Si(001)-(2×1)-H surface with SB steps (rebonded), reaction SnH4(g) + H* → SnH3* + H2(g) (exchange with a surface group; the two bonds swap partners) at a surface Si atom that is rebonded to a step, A = 4.73 nm² per surface cell; HSE06-D3(BJ)//r2SCAN+rVV10 with a ωB97M-V cluster correction (remark: not checked against measurements); adsorption energy prior to reaction, negative for binding -0.35 eV; energy of the separated products relative to the separated reactants -0.47 eV; reaction energy excluding product desorption (separated reactants to adsorbed products) -0.50 eV; desorption energy of the volatile product 0.03 eV
α-quartz SiO2 (space group P3221), Os on Si's site, net spin 1 μB at charge +1 and 0 μB at charge 0; DFT-r2SCAN (remark: the spin is unsure; this method missed its lab check); (+/0) thermodynamic transition level above the valence band edge 2.53 eV; donor ionization energy (+/0) 4.08 eV
fluorinated bixbyite In2O3(111) with 3.4 F/nm², reaction In(Me2amd)* + F* + H(Me2amd)(g) → In(Me2amd)2* + HF(g) (Me2amd = N,N'-dimethylacetamidinate) at a top In atom (originally bonded to 3 O and 3 F), surface area of 1.78 nm² per cell; ωB97M-V//r2SCAN+rVV10 (remark: not checked against measurements; a state may be metastable); ligand uptake energy (negative = exothermic) 0.42 eV
amorphous mixed oxide of indium, gallium and zinc in the atomic proportions 4:2:3, In atom (bonded to 4 O at 1.98 to 2.12 Å), quenched, defect-free, sample ID 2; r2SCAN with semicore states (remark: such values missed their lab check, which had only other elements; a learned potential made the glass); indium-115 quadrupolar coupling C_Q -380 MHz
copper adatom on the (100) face of fcc copper, larger simulation cell, 175 sites, ideal bulk termination; DFT-PBEsol (remark: not checked against measurements); formation energy, with the bulk as the reference state 0.72 eV
amorphous In-Zn oxide (In:Zn = 1:5), Zn atom (neighbours O at 1.91, 1.99, 2.04 and 2.18 Å; H at 1.73 Å; nearest metal Zn at 2.84 Å; 1.73 Å from the defect) at interstitial H (charge 0; as H on metal; nearest metals Zn at 1.7 Å, Zn at 1.8 Å, Zn at 2.9 Å, Zn at 3.2 Å and Zn at 3.2 Å); HSE06 on r2SCAN geometries (remark: a learned potential made the glass; this form is never the stable one in HSE06); s contribution to the local spin moment in the PAW sphere -0.007 electrons; on-site p spin magnetisation within the PAW radius -0.006 electrons; local d spin magnetization in the PAW sphere 0.070 electrons
InGaZnO4 (space group P2/m), Al on Ga's site next to interstitial F, Ga and Zn ordered in rows, charge +2, spin 3/2, about C1 symmetry, nucleus: In with 6 O at 2.13 to 2.27 Å, 3.31 Å from the atom with the most spin; r2SCAN on HSE06 geometries (remark: the isotropic part lacks core polarization); Fermi contact hyperfine parameter a of ¹¹⁵In -7.06 MHz; axial hyperfine parameter b for indium-115 (with A∥ = a + 2b) -0.13 MHz
a free-standing (-111) film of 2 cation layers cut from monoclinic (P21/c) HfO2, bare; r2SCAN+rVV10 (remark: not checked against measurements); average bond length d_avg of surface O coordinated to 2 metal atoms 1.97 angstrom; ⟨q_Bader⟩ of surface O_2c -1.21 e; average bond length d_avg of surface O coordinated to 3 metal atoms 2.14 angstrom; ⟨q_Bader⟩ of surface O_3c -1.33 e; average bond length d_avg of surface O coordinated to 4 metal atoms 2.19 angstrom; ⟨q_Bader⟩ of surface O_4c -1.35 e